the reaction of [In(H2O)6]³⁺ with C3H3N2⁻ in water to give [In(C3H4N2)(OH)(H2O)4]²⁺ and H2O (ligand, in any protonation state: imidazole) was studied in ωB97M-V/SMD//B3LYP-D4 with 12 explicit outer waters (remark: this method missed its lab check; the method's mean absolute error on like measurements is 1.8 log units), where its log K for binding at 25 °C equals 16.5 and its standard Gibbs free energy change for the reaction at 25 °C equals -94.2 kJ mol⁻¹.